compound & symmetry & method & remark & bulk over shear modulus & longitudinal sound speed [km/s] & transverse sound speed [km/s] & mean sound speed [km/s] & Debye temperature [K] & minimum lattice thermal conductivity [W/(m K)] \\
\hline
HfCu2Zn & P63/mmc & r2SCAN & metallic, and in good metals electrons carry most of the heat & 2.30 & 4.65 & 2.44 & 2.73 & 331 & 0.88 \\
LaFe2P2 & I4/mmm & r2SCAN & metallic, and in good metals electrons carry most of the heat & 1.73 & 5.26 & 3.01 & 3.34 & 388 & 0.95 \\
Sr₃Ga₁₀TiO₂₀ & C2/m & r2SCAN & - & 2.18 & 5.93 & 3.16 & 3.53 & 449 & 1.2 \\
CaLaFeTiO₆ & Pc & r2SCAN+U & - & 1.96 & 7.59 & 4.18 & 4.66 & 610 & 1.7 \\
CrTi3S6 & P-31c & r2SCAN & - & 1.19 & 6.14 & 3.87 & 4.26 & 486 & 1.1 \\
monoclinic NiCo2Se4 & C2/m & r2SCAN & metallic, and in good metals electrons carry most of the heat & 1.72 & 4.52 & 2.59 & 2.88 & 335 & 0.83 \\
TiFeCoGe & F4̄3m & r2SCAN & metallic, and in good metals electrons carry most of the heat & 1.70 & 6.40 & 3.68 & 4.08 & 528 & 1.4 \\
MgCr₃(SO₄)₆ & R3 & r2SCAN+U & - & 1.45 & 6.18 & 3.71 & 4.10 & 526 & 1.4 \\